Calculated properties

harmonic transition-state theory on rev-vdW-DF2 gives Ta((CH3)3CNH)(NH3)* dissociation to Ta(NH3)* + (CH3)3CNH* on ε-TaN(10-11) (N-terminated) (remark: this method missed its lab check on barriers) a log10 of the rate constant of the forward reaction in s⁻¹ at 200 °C of 3.4, a log10 of the rate constant of the forward reaction in s⁻¹ at 300 °C of 5.1, a log10 of the rate constant of the forward reaction in s⁻¹ at 400 °C of 6.3 and a 300 °C reverse rate constant per site at unit coverages, log10(k/s⁻¹) of 4.9. harmonic transition-state theory on RPBE//rev-vdW-DF2 predicts that the reaction Mo(acac)* + O* → Mo* + CH3C(O)2CHC(CH3)O* on Mo(321) (acac: acetylacetonate) (remark: the barrier may be too low, as DFT didn't follow the whole path) has a base-10 logarithm of the per-site forward rate constant in s⁻¹ at 200 °C and unit coverages of -15.3, a base-10 logarithm of the per-site forward rate constant in s⁻¹ at 300 °C and unit coverages of -10.4, a base-10 logarithm of the per-site forward rate constant in s⁻¹ at 400 °C and unit coverages of -6.9 and a 300 °C reverse rate constant per site at unit coverages, log10(k/s⁻¹) of -2.1. harmonic transition-state theory on RPBE//rev-vdW-DF2 gives the reaction CCHCHCHC* → CHCHCHC* + C* on Ru(0001) precovered with 3.9 N per nm² (1.02 nm² cell) (remark: the layer rearranges into a higher form than its reference, and a lower one may exist; the search may have missed a lower arrangement of the layer) a log10 of the rate constant of the forward reaction in s⁻¹ at 200 °C of -6.1, a log10 of the rate constant of the forward reaction in s⁻¹ at 300 °C of -2.7, a log10 of the rate constant of the forward reaction in s⁻¹ at 400 °C of -0.4 and a 300 °C reverse rate constant per site at unit coverages, log10(k/s⁻¹) of 7.5. harmonic transition-state theory on r2SCAN+rVV10//rev-vdW-DF2 predicts that the reaction Ta(N(CH3)2)5* + H* → Ta(N(CH3)2)4* + HN(CH3)2* on Al-terminated Al3Ta(110) (remark: the same calculation in rev-vdW-DF2 missed its lab check on barriers; the saddle is only one stage's, and another may be higher; a lower minimum lies just before the saddle; DFT didn't follow the whole path) has a base-10 logarithm of the per-site forward rate constant in s⁻¹ at 200 °C and unit coverages of 3.6, a base-10 logarithm of the per-site forward rate constant in s⁻¹ at 300 °C and unit coverages of 5.1 and a base-10 logarithm of the per-site forward rate constant in s⁻¹ at 400 °C and unit coverages of 6.2. harmonic transition-state theory on RPBE//rev-vdW-DF2 predicts that the reaction P2* → 2 P* on Si-terminated MnP-type RhSi(011) (axes b < a < c) has a log10 of the rate constant of the forward reaction in s⁻¹ at 200 °C of 10.1, a log10 of the rate constant of the forward reaction in s⁻¹ at 300 °C of 10.6, a log10 of the rate constant of the forward reaction in s⁻¹ at 400 °C of 11.0 and a 300 °C reverse rate constant per site at unit coverages, log10(k/s⁻¹) of 7.9. harmonic transition-state theory on optB88-vdW//rev-vdW-DF2 gives CHCCHC* dissociation into CCHC* and CH* on Ni(111) (remark: the same calculation in rev-vdW-DF2 missed its lab check on barriers) a log10 of the rate constant of the forward reaction in s⁻¹ at 200 °C of -0.1, a log10 of the rate constant of the forward reaction in s⁻¹ at 300 °C of 2.1, a log10 of the rate constant of the forward reaction in s⁻¹ at 400 °C of 3.7 and a 300 °C reverse rate constant per site at unit coverages, log10(k/s⁻¹) of 5.4. harmonic transition-state theory on rev-vdW-DF2 gives the reaction Mo(OH)* → Mo* + OH* on Mo/N-terminated β-Mo2N(001) (remark: this method missed its lab check on barriers) a log10 of the rate constant of the forward reaction in s⁻¹ at 200 °C of 2.0, a log10 of the rate constant of the forward reaction in s⁻¹ at 300 °C of 3.7, a log10 of the rate constant of the forward reaction in s⁻¹ at 400 °C of 4.9 and a 300 °C reverse rate constant per site at unit coverages, log10(k/s⁻¹) of 10.9. harmonic transition-state theory on rev-vdW-DF2 predicts that the reaction BHBr* → BBr* + H* on W(110) (remark: this method missed its lab check on barriers) has a log10 of the rate constant of the forward reaction in s⁻¹ at 200 °C of 10.4, a log10 of the rate constant of the forward reaction in s⁻¹ at 300 °C of 10.9, a log10 of the rate constant of the forward reaction in s⁻¹ at 400 °C of 11.2 and a 300 °C reverse rate constant per site at unit coverages, log10(k/s⁻¹) of 9.4. harmonic transition-state theory on optB88-vdW//rev-vdW-DF2 gives the surface reaction CH3CC(O)CCHCHC* + O* ⟶ CH2CC(O)CCHCHC* + OH* on the Ir(111) slab (remark: the same calculation in rev-vdW-DF2 missed its lab check on barriers) a base-10 logarithm of the per-site forward rate constant in s⁻¹ at 200 °C and unit coverages of 1.6, a base-10 logarithm of the per-site forward rate constant in s⁻¹ at 300 °C and unit coverages of 3.6, a base-10 logarithm of the per-site forward rate constant in s⁻¹ at 400 °C and unit coverages of 5.0 and a 300 °C reverse rate constant per site at unit coverages, log10(k/s⁻¹) of 2.9. harmonic transition-state theory on r2SCAN+rVV10//rev-vdW-DF2 predicts that the reaction Al(CH3CH(CH2)CH3)I2* → AlI2* + CH3CH(CH2)CH3* on Al-terminated γ-TiAl(110) (remark: the same calculation in rev-vdW-DF2 missed its lab check on barriers; only an estimate, as no saddle converged; the slab's lower magnetic state isn't used) has a log10 of the rate constant of the forward reaction in s⁻¹ at 200 °C of 9.8, a log10 of the rate constant of the forward reaction in s⁻¹ at 300 °C of 10.2, a log10 of the rate constant of the forward reaction in s⁻¹ at 400 °C of 10.5, a 300 °C reverse rate constant per site at unit coverages, log10(k/s⁻¹) of 11.1 and a log10 of the reactive sticking coefficient at 300 °C of 0.0. harmonic transition-state theory on rev-vdW-DF2 gives the reaction Al(N(CH3)2)I2* → Al(N(CH3)2)I* + I* on Al-terminated Al3Ti(110) (remark: this method missed its lab check on barriers) a log10 of the rate constant of the forward reaction in s⁻¹ at 200 °C of 11.7, a log10 of the rate constant of the forward reaction in s⁻¹ at 300 °C of 11.8, a log10 of the rate constant of the forward reaction in s⁻¹ at 400 °C of 11.9, a 300 °C reverse rate constant per site at unit coverages, log10(k/s⁻¹) of 11.7 and a log10 of the reactive sticking coefficient at 300 °C of 0.0. harmonic transition-state theory on r2SCAN+rVV10//rev-vdW-DF2 predicts that the transfer of one H atom from adsorbed Cp to the Al-terminated RuAl(100) surface to leave adsorbed cyclo[CCHCHCHCH] (remark: the same calculation in rev-vdW-DF2 missed its lab check on barriers) has a log10 of the rate constant of the forward reaction in s⁻¹ at 200 °C of -4.1, a log10 of the rate constant of the forward reaction in s⁻¹ at 300 °C of -1.3, a log10 of the rate constant of the forward reaction in s⁻¹ at 400 °C of 0.7 and a 300 °C reverse rate constant per site at unit coverages, log10(k/s⁻¹) of 3.4.